First-principles data

rhombohedral YSr2AsO6 (space group R-3, no. 148), silicon substitutional on arsenic, 1 out of 4; PBEsol (remark: doubtful); substitutional energy: -2.24 eV
Ag2Cu2In (space group R-3m); LDA (remark: doubtful: it includes the strain energy of another functional's geometry); formation energy from the elements: 0.17 eV/atom
tetragonal Pd7YSi2(100) (space group I4/mmm, no. 139), 8.0 Å thin film; r2SCAN+D3(BJ) (remark: doubtful: it includes the strain energy of another functional's geometry); surface formation energy: 1.95 J/m²
monoclinic PbSr2S3 (space group C2/c, no. 15); r²SCAN; hole eff. mass (directional harmonic avg.): 1.100 m_e; median optical excitation energy: 5.097 eV
triclinic Sn3Ge3Si8 (space group P1, no. 1), neutral tin self-interstitial, simulation box of 42 atoms; PBEsol; maximum displacement of a host atom from its unrelaxed position: 2.555 Å
tetragonal WTa2C3(001) (space group I4/mmm, no. 139), 19.8 Å thin film; r2SCAN+rVV10+SOC; work function Φ: 3.94 eV
hexagonal Zn3AuPt2Y3(10-10) (space group P-62m, no. 189), 18.9 Å thin film; r2SCAN+SOC (remark: doubtful: it includes the strain energy of another functional's geometry); surface formation energy: 1.58 J/m²
rhombohedral GaMn4Ge3 (space group R3, no. 146); PBEsol; D(E) averaged from about 0.4 eV below to about 0.4 eV above EF: 0.776 states/eV per atom; spin polarisation near the Fermi level: 0.19 %; maximum local spin moment: 1.797 Bohr magnetons
monoclinic ZrBrCl (space group P21/m, no. 11), free-standing 2D crystal, 1-layer; HSE06+BSE; binding energy E_bind of the lowest momentum-direct exciton: 0.630 eV; energy of the first bright exciton: 0.730 eV
monoclinic CoIr3 (space group C2/m, no. 12), gold substitutional on iridium (next to 3 Co and 9 Ir), 1 out of 27; PBEsol; unit cell dimension a: 4.645 Å; b: 2.681 Å; c-axis lattice parameter: 8.715 Å; mean dopant-site bond length (CN = 12): 2.713 Å; volumetric strain based on volume per atom: 0.593 %
monoclinic SnCd2Br6 (space group C2/m, no. 12), free-standing 2D crystal, 1-layer; HISS+SOC; ionization potential (IP): 7.21 eV
Heusler-type trimanganese silicide; HISS (remark: doubtful: the run may have ended in a false, metastable or unconverged electronic or spin state); D(E) averaged from about 0.4 eV below to about 0.4 eV above EF: 0.263 states/eV per atom; spin polarisation near the Fermi level: 45.64 %; maximum local spin moment: 3.587 Bohr magnetons [lab value: ordered moment = 1.72 μB (DO3, for Mn, B site)]
orthorhombic Cd2OSe(100) (space group Pnma, no. 62), 9.0 Å thin film; r²SCAN; ionization potential (IP): 4.92 eV
orthorhombic Zn2CdMgO4 (space group Cmmm, no. 65), nitrogen substitutional on oxygen (next to 2 Cd, 2 Mg and 2 Zn), 1 out of 16; HSE06; calculated highest occupied to lowest unoccupied eigenvalue gap: 1.240 eV; net spin magnetisation per cell: 1 Bohr magnetons; maximum local spin moment: 0.636 Bohr magnetons
RuO3 (space group P6322), (11-20) surface, 7.1 Å film; HSE12 (remark: doubtful: it includes the strain energy of another functional's geometry); surface formation energy: 0.00 J/m²
monoclinic FeSbTe(001) (space group P21/c, no. 14), 11.7 Å thin film; PBEsol (remark: doubtful: the cells may be in different spin or electronic states, so their differences needn't come from the stated change); calculated band gap: 0.00 eV
orthorhombic GaZn2NO2 (space group Cmc21, no. 36); LDA (remark: doubtful: it includes the strain energy of another functional's geometry); formation energy from the elements: -1.40 eV/atom
tetragonal RuMoTi2 (space group P4/mmm, no. 123), neutral molybdenum-on-titanium antisite, 32-site supercell, all Δμ = 0 relative to the elemental phases; HSE06 (remark: doubtful: it includes the strain energy of another functional's geometry); formation enthalpy: 0.30 eV
tetragonal lithium hexafluorostannate(001) (space group P42/mnm, no. 136), 13.8 Å thin film; MS-PBEl; E_vac − E_CBM: 2.74 eV
monoclinic Al5Ti(010) (space group C2/m, no. 12), 8.5 Å thin film; r²SCAN; calculated band gap: 0.00 eV
rhombohedral Hf4CaSr3Sb8 (space group R-3m, no. 166); PET-OMat-S (machine-learned potential); elastic Debye temperature θD: 207.8 K
SiO2 (space group P1), neutral O vacancy (site 7 of 8), 24-atom cell, Si-rich; HSE06 (remark: doubtful: it includes the strain energy of another functional's geometry); formation enthalpy: 1.61 eV
hexagonal SnNi3, gold substitutional on tin, 1 out of 6; vdW-DF3-opt2; D(E) averaged from about 0.4 eV below to about 0.4 eV above EF: 1.193 states/eV per atom
NbRu2Al (space group Fm-3m), Bi substituting for Al, 1 in 8; r²SCAN; unit cell dimension a: 6.191 Å; mean dopant-site bond length (CN = 8): 2.748 Å; volumetric strain based on volume per atom: 1.812 %
GdLuO3 (space group Pnma), (001) surface, 5.6 Å film; r²SCAN; maximum local spin moment: 6.756 Bohr magnetons
Pd2SrSi2, thin film exposing the (100) face, roughly 8 Å in thickness, outermost Pd sites occupied by Pt; HISS+SOC; work function Φ: 3.96 eV
stannite-type CZGSe; HSEsol; calculated highest occupied to lowest unoccupied eigenvalue gap: 0.909 eV
baryte-type cesium permanganate(001), 11.9 Å thin film; r2SCAN+rVV10; ionization potential (IP): 7.46 eV
rhombohedral Bi2MgTe4 (space group R-3m, no. 166), free-standing 2D crystal, 1-layer; rVV10; me*: 0.10 m_e
orthorhombic TiRu2Co2Rh3 (space group Pmm2, no. 25); MS0 (remark: doubtful: it includes the strain energy of another functional's geometry); mixing enthalpy with respect to Pmm2 Rh3Co4Ti and Pmm2 Rh3Ru4Ti: 17.91 meV atom⁻¹
monoclinic WTa2Zr2C5 (space group Cm, no. 8), hafnium substitutional on zirconium (site 2 of 2), 1 out of 6; SevenNet-0 (machine-learned potential); substitutional energy: -0.29 eV
trigonal Mg2SrAs2(10-11) (space group P-3m1, no. 164), 10.1 Å thin film; LDA; ionization potential (IP): 3.83 eV